DFT results

tetragonal In2Al8N8SbAs (P-4)
functional: DFT-PBEsol
remark: doubtful
reciprocal of the direction-averaged inverse hole effective mass: 2.027 m₀

Ga3Al2P4Sb (R3m)
functional: DFT-r2SCAN
reciprocal of the direction-averaged inverse hole effective mass: 0.222 m₀